Computed values

## O6PbSrTi2 in P-1, neutral Ti vacancy (site 1 of 2), calculated in a cell of 40 atoms
r²SCAN results
largest spin moment on one atom: 0.886 μB

## orthorhombic FeLuO3 (100) in Pnma, 5.5 Å thin film
GGA-PBEsol results
remark: doubtful: the result may have an error that comes from the set-up or the analysis
largest spin moment on one atom: 2.427 μB

## FeLaO3 in Pnma, S atom occupying an O lattice site (5-fold site), substituted fraction x = 1/24
HSEsol results
largest spin moment on one atom: 4.096 μB

## BaMnPtO6 in P312, (11-20) surface, 10.2 Å film
TASK results
largest spin moment on one atom: 2.982 μB

## AsFeHLiO5 in P-1, N atom occupying an O lattice site (site 4 of 5), substituted fraction x = 1/20
GGA-PBEsol results
remark: not the ground state
largest spin moment on one atom: 3.951 μB

## CsF6GaSn in P1, neutral native F interstitial, calculated in a cell of 27 atoms
GGA-PBEsol results
remark: doubtful: differences from other cells or methods may come from unequal k-meshes, smearings or other settings
largest spin moment on one atom: 0.197 μB

## fergusonite NbO4Tb (010), 11.0 Å thin film
GGA-PBEsol results
largest spin moment on one atom: 5.882 μB

## GdKNaO5Ta (100) in P4/nmm, 11.3 Å thin film
HSE06 results
largest spin moment on one atom: 6.949 μB

## BiBrMnSe2 in Pnma
HSEsol results
remark: not the ground state
largest spin moment on one atom: 4.636 μB

## F4KSm in Pnma
HSE06 results
largest spin moment on one atom: 4.879 μB

## AgCl3Co in Cmc2_1
HISS results
remark: not the ground state
largest spin moment on one atom: 2.690 μB

## ordered Na0.75Li0.25I in Cmmm, Pb atom occupying a Na lattice site (site 2 of 2), substituted fraction x = 1/12
r²SCAN results
remark: doubtful: two programs disagree under PBEsol
largest spin moment on one atom: 0.462 μB

## O5SrV2 in P2_1/m
PBEsol+U results
largest spin moment on one atom: 0.729 μB

## FrRb3Te2 in P-4m2, P substituting for Te, 1 in 8
r²SCAN results
remark: doubtful
largest spin moment on one atom: 0.787 μB

## orthorhombic CuGeO3 in Pmma
LAK results
remark: not the ground state
largest spin moment on one atom: 0.713 μB

## Ge2NpPd2 (100) in I4/mmm, 4.1 Å thin film
HISS results
remark: doubtful: the result may have an error that comes from the set-up or the analysis
largest spin moment on one atom: 3.826 μB

## Co4InO8 in F-43m
HSE12 results
remark: doubtful: the run may have ended in a false, metastable or unconverged electronic or spin state
largest spin moment on one atom: 0.200 μB

## Cl3Np in P6_3/m
GGA-PBEsol results
largest spin moment on one atom: 3.699 μB

## KMnSbCl6 in P312
revTPSS results
largest spin moment on one atom: 4.499 μB

## Ac2MnO6Zn in C2/m
r²SCAN results
largest spin moment on one atom: 2.631 μB

## Fr4TeO5 in I4, Nb substituting for Te, 1 in 4
r2SCAN+D3(BJ)-ATM results
remark: doubtful: the cell's symmetry or starting geometry may have kept it from a lower structure
largest spin moment on one atom: 0.258 μB

## hexagonal GaN, vanadium atom occupying a Ga lattice site, substituted fraction x = 1/24
r²SCAN results
remark: doubtful: two programs disagree under PBEsol
largest spin moment on one atom: 1.583 μB

## Al3AsIn5P7 in R3m, neutral In vacancy (site 2 of 5), calculated in a cell of 64 atoms
AM05 results
largest spin moment on one atom: 0.270 μB

## Ba3FeO4 in R-3c, Ga atom occupying a Fe lattice site, substituted fraction x = 1/4
PBEsol+SOC results
largest spin moment on one atom: 3.211 μB
largest orbital moment on one atom, in size: 0.025 μB